Calculated properties

Compound, Symmetry, System, Theory, Remark, Result
SrNiH6, R-3m, -, DD-r²SCANH, -, theoretical Eg (direct) 4.423 eV
V3WSi2C2, P3m1, -, HSE06, -, electronic density of states near the Fermi level (within about 0.2 eV) 0.401 states/eV per atom
Sc4AuAg3, P4/mmm, -, r²SCAN, -, mass density 7.352 g/cc; avg. NN distance rNN 2.941 angstrom; unit cell dimension a 3.411 angstrom; unit-cell parameter c 13.60 angstrom; average distance from the Au site to its 8 nearest neighbors 2.925 angstrom
W₂Mo₂Al₃Pt, Cmm2, -, PBEsol+DMFT, -, largest long-lived d-shell local moment in the paramagnetic state 0.109 μB; largest instantaneous d-shell moment m_inst 1.718 μB; effective mass enhancement 1.049
GaAl₂P₂N, Imm2, -, LDA, -, mh* (harmonic average over directions) 0.320 m_0; modulus of rigidity (Hill average) 57.08 GPa; Young's modulus (Voigt–Reuss–Hill average) 146.9 GPa; Poisson's ratio from the Hill-averaged bulk and shear moduli 0.287; Vickers hardness predicted by an empirical model 8.618 GPa
Ba₂CdIn, Fm3̄m, using the Ba₂ZnIn cell parameters, PET-OMAD-S (machine-learned potential), without LO-TO splitting, highest optical phonon frequency at Γ 97 1/cm
MgIn₂S₂Te₂, C2, -, PBEsol, -, cell volume per atom 30 Å³ per atom
In₃Al₂PAs₄, R3m, -, PBEsol, -, lowest zone-center optical phonon frequency (negative if imaginary) 33.70 1/cm
InGa₂Al₃Sb₆, P3m1, (112̄0)-plane biaxial strain: -1%, EV93, -, theoretical Eg (direct) 0.399 eV
YSc₂Cu₃O₆, C2/m, -, revTPSS, doubtful, conduction-band effective mass 0.68 m_0
BaCu3O4, Cmmm, -, PBEsol, -, electronic density of states near the Fermi level (within about 0.2 eV) 0.323 states/eV per atom; degree of spin polarisation around EF 0.79 %; maximum local spin moment 0.207 μB
Ni2Al2Ge, P-3m1, -, MACE-MPA-0 (machine-learned potential), -, cell volume per atom 14 Å³ per atom
NaBa₄B₃N₆, Im3̄m, -, PBEsol, -, theoretical Eg (direct) 2.517 eV
In₂Ga₂BNP₄, Cm, -, LDA, doubtful: it includes the strain energy of another functional's geometry, ΔE_mix vs. Cm Ga₄BNP₄ and Cm In₄BNP₄ 34.07 meV per atom
ScPd4Au, F-43m, -, r²SCAN, -, electronic density of states near the Fermi level (within about 0.2 eV) 0.566 states/eV per atom
HfSiO₄, P4/nbm, -, HSE06, -, theoretical Eg (direct) 5.830 eV